DFT results

freestanding (111)-oriented ZrO2 thin film 6 cation layers thick, cut from the ferroelectric orthorhombic Pca2_1 phase, polar axis c, 1×2 cell, with 2 × (OH⁻ added on the positive face and H⁺ added on the negative face), doped with 2 Y for Zr and 1 O vacancy per 92 Å² cell, dopants in the outermost cation layer at the polarization's negative face
functional: r²SCAN+rVV10
remark: not checked against measurements; includes a lasting rearrangement of the host
average effective coordination number of Y: 6.2
average bond length around yttrium: 2.317 Å
average q_Bader(Y): 2.27 e
min. Y–Y pair distance: 3.60 Å
separation of the closest Y–V_O pair: 3.42 Å
mean change in the vectors of bonds distant from the dopant sites: 0.00 Å